Formula; Case; Method; Remark; Result
InGaZnO4 with an amorphous structure; "O atom (bonded to 1 In and 2 Ga; to 2 Ga and 1 Zn without the defect; 3.87 Å from the defect) at interstitial H (charge -1; as a hydroxyl; nearest metals Zn at 2.2 Å, Ga at 2.4 Å, Ga at 2.6 Å, In at 2.7 Å and Ga at 3.1 Å)"; LAK on r2SCAN geometries; "such values missed their lab check; a learned potential made the glass; the structure isn't a minimum in HSE06; metals trap two of the electrons, and in HSE06 such forms are almost never as stable as charge +1; includes a lasting rearrangement of the glass"; C_Q(¹⁷O) 3.68 MHz
amorphous In-Ga-Zn oxide (In:Ga:Zn = 3:2:1); "O atom (bonded to 3 In and 1 Zn; 3.50 Å from the defect) at interstitial H (charge -1; as a hydroxyl; nearest metals Zn at 2.3 Å, Ga at 2.5 Å, In at 2.7 Å, In at 2.7 Å and In at 2.7 Å)"; LAK on r2SCAN geometries; "such values missed their lab check; a learned potential made the glass; it may ionize in a larger cell; metals trap two of the electrons, and in HSE06 such forms are almost never as stable as charge +1; includes a lasting rearrangement of the glass"; C_Q(¹⁷O) -0.97 MHz
amorphous InZnO_x (In/Zn = 5/1); "O atom (bonded to 3 In and 1 Zn; 2.90 Å from the defect) at an O vacancy (charge 0; the missing O was bonded to 1 In and 2 Zn; nearest metals In at 1.7 Å, Zn at 1.7 Å, Zn at 2.6 Å, In at 3.5 Å and In at 3.6 Å)"; HSE06 on r2SCAN geometries; "such values missed their lab check; a learned potential made the glass"; C_Q(¹⁷O) -2.11 MHz
amorphous InGaO_x (In/Ga = 1/1); O atom (bonded to 1 In and 2 Ga at 1.87 to 2.07 Å), defect-free, quenched sample 3; HSE06 on r2SCAN geometries; "such values missed their lab check; a learned potential made the glass"; C_Q(¹⁷O) 5.31 MHz
amorphous InGaO_x (In/Ga = 3/1); "O atom (bonded to 3 In and 1 Ga; 3.40 Å from the defect) at an O vacancy (charge +2; the missing O was bonded to 1 In and 2 Ga; nearest metals Ga at 2.1 Å, In at 2.3 Å, Ga at 2.8 Å, In at 3.4 Å and Ga at 3.4 Å)"; HSE06 on r2SCAN geometries; "such values missed their lab check; a learned potential made the glass; includes a lasting rearrangement of the glass"; C_Q(¹⁷O) -3.08 MHz
amorphous multicomponent oxide with In, Ga and Zn cations in a mole ratio of 1:1:4; "O atom (bonded to 3 In and 1 Zn; 3.46 Å from the defect) at interstitial H (charge -1; as H on metal; nearest metals Zn at 1.6 Å, Zn at 1.8 Å, In at 2.9 Å, Zn at 3.0 Å and In at 3.3 Å)"; r²SCAN; "such values missed their lab check; a learned potential made the glass; usually not the lowest form at this charge"; "C_Q(¹⁷O) -2.45 MHz; η (EFG) 0.89"
amorphous multicomponent oxide with In, Ga and Zn cations in a mole ratio of 4:1:1; "O atom (bonded to 2 In and 1 Ga; 2.82 Å from the defect) at interstitial H (charge -1; as H on metal; nearest metals In at 1.9 Å, In at 2.1 Å, In at 2.9 Å, In at 3.0 Å and Zn at 3.4 Å)"; HSE06 on r2SCAN geometries; "such values missed their lab check; a learned potential made the glass; usually not the lowest form at this charge"; C_Q(¹⁷O) 5.17 MHz
amorphous In-Ga-Zn oxide (In:Ga:Zn = 2:1:2); "O atom (bonded to 2 In and 1 Zn; to 2 In and 2 Zn without the defect; 2.82 Å from the defect) at an O vacancy holding one H (charge -1; as H on metal; the missing O was bonded to 2 Ga and 1 Zn; nearest metals Zn at 1.7 Å, Ga at 1.8 Å, Ga at 2.6 Å, Zn at 2.9 Å and In at 3.2 Å)"; r²SCAN; "such values missed their lab check; a learned potential made the glass; it may ionize in a larger cell; metals trap two of the electrons, and in HSE06 such forms are almost never as stable as charge +1; includes a lasting rearrangement of the glass; the sign means little, as η is near 1"; "C_Q(¹⁷O) -3.54 MHz; η (EFG) 0.91"
amorphous multicomponent oxide with In, Ga and Zn cations in a mole ratio of 2:1:1; "O atom (bonded to 3 In and 1 Zn; 3.32 Å from the defect) at an O vacancy holding one H (charge +1; as H on metal; the missing O was bonded to 1 Ga and 2 Zn; nearest metals Ga at 1.9 Å, Zn at 2.0 Å, Zn at 2.8 Å, Zn at 3.0 Å and Zn at 3.3 Å)"; r²SCAN; "such values missed their lab check; a learned potential made the glass"; "C_Q(¹⁷O) 4.27 MHz; η (EFG) 0.10"
amorphous multicomponent oxide with In, Ga and Zn cations in a mole ratio of 4:2:3; O atom (bonded to 1 In and 3 Zn at 1.96 to 2.20 Å), defect-free, quenched sample 5; HSE06 on r2SCAN geometries; "such values missed their lab check; a learned potential made the glass"; C_Q(¹⁷O) 1.46 MHz
amorphous multicomponent oxide with In, Ga and Zn cations in a mole ratio of 1:2:1; O atom (bonded to 1 In and 2 Ga at 1.83 to 2.08 Å), defect-free, quenched sample 4; HSE06 on r2SCAN geometries; "such values missed their lab check; a learned potential made the glass"; C_Q(¹⁷O) 6.07 MHz
Ga2O3 with an amorphous structure; "O atom (bonded to 3 Ga; 3.90 Å from the defect) at interstitial H (charge -1; as a hydroxyl; nearest metals Ga at 2.4 Å, Ga at 2.6 Å, Ga at 2.7 Å, Ga at 2.8 Å and Ga at 2.9 Å)"; r²SCAN; "such values missed their lab check; a learned potential made the glass; metals trap two of the electrons, and in HSE06 such forms are almost never as stable as charge +1; includes a lasting rearrangement of the glass"; "C_Q(¹⁷O) 5.05 MHz; η (EFG) 0.47"
In2O3 with an amorphous structure; "O atom (bonded to 3 In; 3.83 Å from the defect) (the higher in coupling of 2 such) at an O vacancy (charge +2; the missing O was bonded to 3 In; nearest metals In at 2.4 Å, In at 2.6 Å, In at 2.8 Å, In at 3.8 Å and In at 3.9 Å)"; HSE06 on r2SCAN geometries; "such values missed their lab check; a learned potential made the glass"; C_Q(¹⁷O) 5.76 MHz
amorphous multicomponent oxide with In, Ga and Zn cations in a mole ratio of 2:1:3; "O atom (neighbours Zn at 1.87 Å (which has 3 O), In at 2.17 Å (6 O), In at 2.20 Å (5 O), In at 2.25 Å (5 O); 2.56 Å from the defect) at an O vacancy (charge +2; the missing O was bonded to 2 In, 1 Ga and 1 Zn; nearest metals In at 2.4 Å, In at 2.5 Å, Zn at 2.6 Å, Ga at 2.8 Å and Zn at 2.9 Å)"; HSE06 on r2SCAN geometries; "such values missed their lab check; a learned potential made the glass; the sign means little, as η is near 1"; "C_Q(¹⁷O) 1.97 MHz; η (EFG) 0.92"
amorphous InGaO_x (In/Ga = 1/5); "O atom (bonded to 2 In and 2 Ga; 2.99 Å from the defect) at an O vacancy holding one H (charge -1; as H on metal; the missing O was bonded to 1 In and 3 Ga; nearest metals Ga at 1.5 Å, Ga at 2.1 Å, Ga at 2.1 Å, In at 2.3 Å and In at 3.5 Å)"; r²SCAN; "such values missed their lab check; a learned potential made the glass; metals trap two of the electrons, and in HSE06 such forms are almost never as stable as charge +1"; "C_Q(¹⁷O) 3.85 MHz; η (EFG) 0.49"
amorphous In-Ga-Zn oxide (In:Ga:Zn = 3:1:2); "O atom (bonded to 3 In and 1 Zn; 3.76 Å from the defect) at an O vacancy holding one H (charge +1; as H on metal; the missing O was bonded to 2 In and 1 Ga; nearest metals Ga at 1.8 Å, In at 2.2 Å, In at 2.4 Å, Ga at 3.4 Å and Zn at 3.5 Å)"; HSE06 on r2SCAN geometries; "such values missed their lab check; a learned potential made the glass; the sign means little, as η is near 1"; C_Q(¹⁷O) -1.53 MHz